First-principles data

Q: What does HSE06 hybrid DFT give for V_O with 2 N substituting for 2 adjacent O, near the amorphous Al2O3/amorphous InGaZnO4 interface (within non-crystalline InGaZnO4, 1.5 Å from interface no. 1) (remark: one site in one model; one charge is only metastable; the glass itself may hold the carrier; this method missed its lab check)?
A: The (+2/+1) charge transition level above the VBM of amorphous InGaZnO4 is 3.02 eV.

Q: What does HSE06 hybrid DFT give for N on O's site with added F near the interface of amorphous SiO2 on amorphous InGaZnO4 (model 2) (1.5 Å into the amorphous InGaZnO4 from interface 1) (remark: one site in one model; the glass itself may hold the carrier; includes a wider rearrangement of the stack; an unsure charge correction; its depth differs with its charge; this method missed its lab check)?
A: The (+4/+3) charge transition level above the VBM of amorphous InGaZnO4 is 0.01 eV.

Task: estimate the r2SCAN meta-GGA result for oxygen vacancy (V_O) close to the interface between amorphous HfO2 and amorphous InGaZnO4 (site with 1 Ga and 2 In neighbors in amorphous InGaZnO4, 5.2 Å away from interface 2) (remark: one site in one model; a metastable level in HSE06; the glass itself may hold the carrier; includes a wider rearrangement of the stack; not converged with the cell's size; the same calculation in HSE06 missed its lab check).
Answer: (+1/0) charge transition level above the VBM of amorphous InGaZnO4 0.98 eV